{"formula": "monoclinic BiBr2SbTe2", "sg": "Pm", "case": "on the lattice of BiSbTe2I2", "xc": "optB88-vdW", "softest optical mode frequency at q = 0 (negative if unstable) [1/cm]": 42.48}
{"formula": "tetragonal AsBa2", "sg": "I4/mmm", "case": "+3% biaxial strain in the (100) plane, other dimensions held", "xc": "DFT-PBEsol", "softest optical mode frequency at q = 0 (negative if unstable) [1/cm]": -31.35}
{"formula": "Fe3InAl2", "sg": "P4/mmm", "xc": "DFT (r2SCAN)", "remark": "doubtful", "softest optical mode frequency at q = 0 (negative if unstable) [1/cm]": 92.91}
{"formula": "alpha-lithium boron nitride", "case": "at 5 GPa", "xc": "SOGGA", "softest optical mode frequency at q = 0 (negative if unstable) [1/cm]": 111.9}
{"formula": "cubic strontium metasilicate", "sg": "Pm-3m", "case": "at 5 GPa", "xc": "SG4", "softest optical mode frequency at q = 0 (negative if unstable) [1/cm]": 257.5, "relative permittivity εr (electronic contribution, averaged over directions)": 3.960, "directionally averaged long-wavelength refractive index": 1.990, "birefringence (ne − no)": 0.000, "observed": "SrSiO3 (amorphous) at ambient pressure: refractive index = 1.633 (at 589 nm)"}
{"formula": "rock-salt tin selenide", "sg": "Fm-3m", "case": "-4.5% uniaxial strain along [111], other dimensions held", "xc": "DFT (LDA)", "softest optical mode frequency at q = 0 (negative if unstable) [1/cm]": 64.36}
{"formula": "delafossite CuAlO2", "sg": "R-3m", "xc": "DFT (r2SCAN)", "softest optical mode frequency at q = 0 (negative if unstable) [1/cm]": 157.5}
{"formula": "monoclinic B2MgS3Se", "sg": "Cm", "case": "+1.5% biaxial strain in the (100) plane", "xc": "PET-OMat-S+D3(BJ) (machine-learned potential)", "softest optical mode frequency at q = 0 (negative if unstable) [1/cm]": 93.11}
{"formula": "cubic aluminum arsenide", "sg": "Pa-3", "case": "on the lattice of GaAs", "xc": "GAM", "softest optical mode frequency at q = 0 (negative if unstable) [1/cm]": 90.42}
{"formula": "rhombohedral Hg7Se5Te2", "sg": "R-3m", "xc": "PET-MAD-S 1.6 (machine-learned potential)", "softest optical mode frequency at q = 0 (negative if unstable) [1/cm]": -77.84}
{"formula": "PdCu4Bi", "sg": "F-43m", "xc": "DFT (r2SCAN)", "softest optical mode frequency at q = 0 (negative if unstable) [1/cm]": 68.83}
{"formula": "cubic iron monosilicide", "sg": "Pm-3m", "case": "-1% biaxial strain in the (111) plane", "xc": "DFT-PBEsol", "softest optical mode frequency at q = 0 (negative if unstable) [1/cm]": 302.8}
{"formula": "cubic Au3Se4V", "sg": "P-43m", "case": "-0.75% biaxial strain in the (110) plane", "xc": "PET-MAD-S 1.6 (machine-learned potential)", "softest optical mode frequency at q = 0 (negative if unstable) [1/cm]": 20.63}
{"formula": "In6P4SbAs", "sg": "Cm", "case": "-1.5% biaxial strain in the (010) plane", "xc": "DFT-PBEsol", "softest optical mode frequency at q = 0 (negative if unstable) [1/cm]": 29.24}
{"formula": "tetragonal SbTe3", "sg": "P4/mmm", "xc": "DFT (r2SCAN)", "softest optical mode frequency at q = 0 (negative if unstable) [1/cm]": 32.60}
{"formula": "rhombohedral Hg2Mg2Se3Te", "sg": "R3m", "case": "+2% biaxial strain in the (11-20) plane, other dimensions held", "xc": "DFT-PBEsol", "softest optical mode frequency at q = 0 (negative if unstable) [1/cm]": 19.72}
{"formula": "triclinic MgSc2Se2Te2", "sg": "P1", "xc": "DFT-PBEsol", "softest optical mode frequency at q = 0 (negative if unstable) [1/cm]": 47.14, "relative permittivity εr (electronic contribution, averaged over directions)": 6.454, "directionally averaged long-wavelength refractive index": 2.540}
{"formula": "Hg4CdSe2Te3", "sg": "Imm2", "case": "on the lattice of Hg4ZnSe2Te3", "xc": "PET-OMat-S (machine-learned potential)", "softest optical mode frequency at q = 0 (negative if unstable) [1/cm]": 15.35}
{"formula": "cubic TaTe4Tl3", "sg": "I-43m", "xc": "hybrid DFT (HSE06)", "softest optical mode frequency at q = 0 (negative if unstable) [1/cm]": 27.73}
{"formula": "RhCu2Zn4", "sg": "I4/mmm", "xc": "PET-OMat-S (machine-learned potential)", "softest optical mode frequency at q = 0 (negative if unstable) [1/cm]": 54.23}
{"formula": "tetragonal CuFSeSr", "sg": "P4/nmm", "case": "-2% uniaxial strain along [110]", "xc": "PET-OMAD-S (machine-learned potential)", "softest optical mode frequency at q = 0 (negative if unstable) [1/cm]": 50.44}
{"formula": "monoclinic In4SSe2Te", "sg": "Pm", "xc": "MACE-MPA-0+D3(BJ) (machine-learned potential)", "softest optical mode frequency at q = 0 (negative if unstable) [1/cm]": 39.64}
{"formula": "trigonal CMoNTa", "sg": "P-3m1", "xc": "DFT-PBEsol", "softest optical mode frequency at q = 0 (negative if unstable) [1/cm]": 106.9, "phonon-limited in-plane resistivity ρab at 300 K [uOhm cm]": 24.95, "phonon contribution to the c-axis resistivity at 300 K [uOhm cm]": 26.85, "dimensionless electron–phonon coupling λel-ph": 0.250, "conduction-electron mean free path at 300 K [nm]": 10.81}
{"formula": "orthorhombic MoPt2", "sg": "Immm", "xc": "DFT (r2SCAN)", "softest optical mode frequency at q = 0 (negative if unstable) [1/cm]": 108.3}
{"formula": "InAl2AsSb2", "sg": "P3m1", "xc": "DFT (LDA)", "softest optical mode frequency at q = 0 (negative if unstable) [1/cm]": 35.15}
{"formula": "tetragonal CuHf3", "sg": "P4/mmm", "case": "on the lattice of Hf3Pd", "xc": "hybrid DFT (HSE06)", "softest optical mode frequency at q = 0 (negative if unstable) [1/cm]": 83.89}
{"formula": "rhombohedral LuNaO6Sb2", "sg": "R3", "case": "on the lattice of NaLuBi2O6", "xc": "r²SCAN+D3(BJ)-ATM", "softest optical mode frequency at q = 0 (negative if unstable) [1/cm]": 98.29, "relative permittivity εr (electronic contribution, averaged over directions)": 4.508, "directionally averaged long-wavelength refractive index": 2.123, "birefringence (ne − no)": 0.009}
{"formula": "trigonal Hg3SSe2", "sg": "P3m1", "case": "-0.8% uniaxial strain along [11-20]", "xc": "DFT-PBEsol", "softest optical mode frequency at q = 0 (negative if unstable) [1/cm]": 16.21}
{"formula": "tetragonal AgCuLa2", "sg": "P4/mmm", "xc": "DFT (LDA)", "softest optical mode frequency at q = 0 (negative if unstable) [1/cm]": 68.00}
{"formula": "tetragonal BiCdFSr", "sg": "P4/nmm", "case": "+2% uniaxial strain along [110], other dimensions held", "xc": "hybrid DFT (HSE06)", "softest optical mode frequency at q = 0 (negative if unstable) [1/cm]": 45.17}
{"formula": "rhombohedral AlGa3InN5", "sg": "R3m", "case": "+0.8% biaxial strain in the (0001) plane", "xc": "DFT (r2SCAN)", "softest optical mode frequency at q = 0 (negative if unstable) [1/cm]": 69.68}
{"formula": "Cd6S4SeTe", "sg": "P3m1", "xc": "PET-OMat-S (machine-learned potential)", "softest optical mode frequency at q = 0 (negative if unstable) [1/cm]": 21.52, "average κL at 300 K [W/mK]": 3.696, "in-plane (⊥ c) lattice thermal conductivity at 300 K [W/mK]": 3.871, "lattice contribution to the c-axis thermal conductivity at 300 K [W/mK]": 3.345, "average lattice thermal conductivity of the isotopically pure crystal at 300 K [W/mK]": 3.764}